{"formula": "BiNa₂KBr₆", "sg": "R3, no. 146", "xc": "MACE-MPA-0 (machine-learned potential)", "ΔHf [eV atom⁻¹]": -1.45}
{"formula": "GaCu₂Rh", "sg": "P4/mmm, no. 123", "case": "+1% uniaxial strain along [110]", "xc": "hybrid DFT (HSE06)", "min. optical phonon freq. at Γ (imag. as negative) [cm-1]": 142.6}
{"formula": "tetragonal strontium hafnate", "xc": "DFT (r2SCAN)", "remark": "doubtful: two programs disagree under PBEsol", "static k value": 34.3, "experiment": "SrHfO3 (Pnma): static permittivity = 31 (ceramic, at 1 MHz)"}
{"formula": "Al₃IrRu₄Ti₂", "sg": "P4mm, no. 99", "xc": "r2SCAN+rVV10", "ΔHf [eV atom⁻¹]": -0.87}